First-principles data

According to r²SCAN+rVV10, non-polar orthorhombic (Pbcn) HfO2 with N on 3.12% of the anion sites and H on 3.12% of the anion sites (unstrained Hf32O60N2H2 supercell) has an effective coordination number of N of 3.0 and a mean bond length of N of 2.022 Å.